{"formula": "As5Ga5InSb", "sg": "P3m1", "case": "(0001)-plane biaxial strain: -2.4%", "xc": "DFT-LDA", "volume [Å³ per atom]": 23}
{"formula": "AlGa3N4", "sg": "Cm", "case": "(001)-plane biaxial strain: +3%", "xc": "PET-OMat-S+D3(BJ) (machine-learned potential)", "volume [Å³ per atom]": 12}
{"formula": "Bi6FeO18Ti4", "sg": "Fmm2", "xc": "PBE+U", "volume [Å³ per atom]": 14}
{"formula": "Ni2GeSi", "sg": "P21/m", "xc": "r²SCAN+rVV10", "volume [Å³ per atom]": 12}
{"formula": "AlAs3Mn2", "sg": "P-6m2", "xc": "MACE-MPA-0 (machine-learned potential)", "volume [Å³ per atom]": 17}
{"formula": "Al8MoTi3", "sg": "Imm2", "case": "[100] axis strained uniaxially by -3%", "xc": "PET-OMat-S (machine-learned potential)", "volume [Å³ per atom]": 16}
{"formula": "CoFe6Ni", "sg": "Amm2", "case": "(001)-plane biaxial strain: +0.5%", "xc": "PET-OMat-S (machine-learned potential)", "volume [Å³ per atom]": 12}
{"formula": "CdInGaSe4", "sg": "I-4", "xc": "r2SCAN meta-GGA", "volume [Å³ per atom]": 27}